First-principles data

ordered Sn<sub>0.1</sub>Si<sub>0.9</sub> [I-4, #82], Al-on-Sn substitution (Al<sub>Sn</sub>), 1/4 substitution by hybrid DFT (HSE06) -> theoretical largest E<sub>g</sub> near the Fermi energy 1.086 eV, theoretical energy gap between occupied and unoccupied states 0.000 eV